Compound  Symmetry  Case  Theory  Remark  Result
CoTaTe2  P2_1/c  -  r2SCAN+D3(BJ)  -  density of states within about 0.4 eV of the Fermi energy 0.644 states/eV per atom
Ga4K3RbH4  Pm  -  r2SCAN  -  calculated bandgap energy 0.0 eV
strontium yttrium oxide  Fd-3m  -  PBEsol  -  E_f -3.4 eV atom⁻¹
YbCr2Si2  I4/mmm  (100) surface, 7.4 Å film  PBEsol  doubtful  density of states within about 0.2 eV of the Fermi energy 1.598 states/eV per atom; spin polarization near the Fermi level -16.06 %; largest on-site spin moment 1.853 μB
6H-Ru2CaBa3O9  -  neutral calcium-on-barium antisite defect (site 1 of 2), 30-site supercell  r2SCAN  not the ground state; doubtful: a missing or small moment may come from starting with too little spin, or none  total magnetic moment per cell 8 μB; largest on-site spin moment 1.113 μB
Hf3Sb  I-4  -  r2SCAN  -  density of states within about 0.4 eV of the Fermi energy 0.611 states/eV per atom
Sn2In6Ag2Au3Cu3  Fmm2  -  SG4  -  density of states within about 0.4 eV of the Fermi energy 0.316 states/eV per atom
Sc6Au5Ga  Cmmm  (010) surface, 14.3 Å film  optB88-vdW  -  E_vac − EF 3.3 eV